| compound | system | theory | ionization energy [eV] |
|---|---|---|---|
| monoclinic indium digermanate | (110)-oriented surface | DFT-r2SCAN | 7.73 |